YCp3 adsorbed on α-cristobalite SiO2(101) with 4.9 single silanols per nm², molecular adsorption, coverage 0.61 nm⁻² by r²SCAN+rVV10 => deformation energy of the substrate 0.21 eV, deformation energy of the adsorbate 0.20 eV, adsorbate-surface interaction energy E_int at the adsorbed geometry -1.89 eV, change in nonlocal dispersion energy on adsorption -0.59 eV
Hf(OEt)4 adsorbed on hydroxylated α-Al2O3(0001), with 15.3 bridging OH per nm², molecular adsorption, coverage 0.73 nm⁻² by r²SCAN+rVV10 => deformation energy of the substrate 0.53 eV, deformation energy of the adsorbate 0.77 eV, adsorbate-surface interaction energy E_int at the adsorbed geometry -3.31 eV, change in nonlocal dispersion energy on adsorption -0.81 eV
AlCl3 on clean monoclinic HfO2(001), molecular adsorption, coverage 0.95 nm⁻² by r²SCAN+rVV10 (remark: the surface is metastable, as it has a lower form; at best metastable, as a reacted form is lower in r2SCAN+rVV10) => deformation energy of the substrate 2.05 eV, deformation energy of the adsorbate 2.52 eV, adsorbate-surface interaction energy E_int at the adsorbed geometry -8.22 eV, change in nonlocal dispersion energy on adsorption -0.50 eV, change in zero-point energy upon adsorption 0.06 eV, maximum harmonic frequency of the adsorbate 653 cm^-1
acetylacetone (enol) adsorbed on Si(100)-(2×1), with one F on each dimer atom, molecular adsorption, coverage 0.85 nm⁻² by r²SCAN+rVV10 => deformation energy of the substrate 0.17 eV, deformation energy of the adsorbate 0.04 eV, adsorbate-surface interaction energy E_int at the adsorbed geometry -1.00 eV, change in nonlocal dispersion energy on adsorption -0.44 eV
atomic O adsorbed on Ru(0001), with a quarter layer of O in hcp hollows (2×2), θ = 0.99 nm⁻² by r²SCAN+rVV10 (remark: a bond of the surface opens) => deformation energy of the substrate 0.57 eV, adsorbate-surface interaction energy E_int at the adsorbed geometry -5.97 eV, change in nonlocal dispersion energy on adsorption -0.13 eV, change in zero-point energy upon adsorption 0.08 eV, maximum harmonic frequency of the adsorbate 542 cm^-1